With r²SCAN, we obtain for orthorhombic Ca2Pd2Au (space group Immm) a plasma frequency of 4.66 eV, a rms Fermi velocity of 7.78 ×10⁵ m/s, a resistivity times mean free path of 17.9 ×10⁻¹⁶ Ω m², a lowest plasma frequency of 3.98 eV, a highest plasma frequency of 5.25 eV and a resistivity times mean free path along best axis of 14.0 ×10⁻¹⁶ Ω m². Calculations on orthorhombic V5Ru6Pt (space group Immm) with r²SCAN yield a plasma frequency of 2.63 eV, a rms Fermi velocity of 2.26 ×10⁵ m/s, a resistivity times mean free path of 18.8 ×10⁻¹⁶ Ω m², a lowest plasma frequency of 2.19 eV, a highest plasma frequency of 3.06 eV and a resistivity times mean free path along best axis of 14.7 ×10⁻¹⁶ Ω m². Calculations on Ba3Ca2Mg2Au4 (space group P-3m1) with r²SCAN yield a plasma frequency of 2.97 eV, a rms Fermi velocity of 4.53 ×10⁵ m/s, a resistivity times mean free path of 28.0 ×10⁻¹⁶ Ω m², a lowest plasma frequency of 2.46 eV, a highest plasma frequency of 3.20 eV and a resistivity times mean free path along best axis of 25.2 ×10⁻¹⁶ Ω m². With r²SCAN, we obtain for RhAs (space group Pnma) a plasma frequency of 3.14 eV, a rms Fermi velocity of 3.73 ×10⁵ m/s, a resistivity times mean free path of 20.9 ×10⁻¹⁶ Ω m², a lowest plasma frequency of 2.52 eV, a highest plasma frequency of 3.58 eV and a resistivity times mean free path along best axis of 16.5 ×10⁻¹⁶ Ω m². With r²SCAN, we obtain for cubic Ba2ScGeO6 (space group Fm-3m) a plasma frequency of 1.80 eV, a rms Fermi velocity of 1.75 ×10⁵ m/s, a resistivity times mean free path of 29.0 ×10⁻¹⁶ Ω m² and a spin polarisation of current of -100 %. With r²SCAN, we obtain for tetragonal Sn5As4S (space group I4/mmm) a plasma frequency of 6.74 eV, a rms Fermi velocity of 10.8 ×10⁵ m/s, a resistivity times mean free path of 12.4 ×10⁻¹⁶ Ω m², a lowest plasma frequency of 6.08 eV, a highest plasma frequency of 7.05 eV and a resistivity times mean free path along best axis of 11.7 ×10⁻¹⁶ Ω m². With r²SCAN+rVV10, we obtain for trigonal Y2PCl2 (space group P-3m1) a plasma frequency of 3.53 eV, a rms Fermi velocity of 6.88 ×10⁵ m/s, a resistivity times mean free path of 27.6 ×10⁻¹⁶ Ω m², a lowest plasma frequency of 0.54 eV, a highest plasma frequency of 4.30 eV and a resistivity times mean free path along best axis of 18.5 ×10⁻¹⁶ Ω m². With r²SCAN, we obtain for tetragonal URh2B2C (space group I4/mmm) a plasma frequency of 2.99 eV, a rms Fermi velocity of 4.05 ×10⁵ m/s, a resistivity times mean free path of 23.8 ×10⁻¹⁶ Ω m², a lowest plasma frequency of 2.88 eV, a highest plasma frequency of 3.20 eV and a resistivity times mean free path along best axis of 22.8 ×10⁻¹⁶ Ω m².